compound; space group; system; method; remark; result
zinc-blende beryllium selenide; F-43m; -1.6% biaxial strain parallel to (110); r2SCAN meta-GGA; -; "total energy per atom referenced to zero strain 5.309 meV atom⁻¹; average in-plane normal stress (+ tensile, − compressive) -3.070 GPa"
AuAgBr2Cl2; P-1; -4.5% biaxial strain parallel to (001); r2SCAN+D3(BJ); -; "total energy per atom referenced to zero strain 7.991 meV atom⁻¹; average in-plane normal stress (+ tensile, − compressive) -1.206 GPa"
NaKCs2OI2; Immm; +2.4% biaxial strain parallel to (001); PET-OMat-S (machine-learned potential); -; "total energy per atom referenced to zero strain 4.574 meV atom⁻¹; average in-plane normal stress (+ tensile, − compressive) 0.725 GPa"
ZnCuPdLa; R3m; -2.4% biaxial strain parallel to (11-20); r2SCAN+D3(BJ)-ATM+SOC; doubtful; total energy per atom referenced to zero strain 9.137 meV atom⁻¹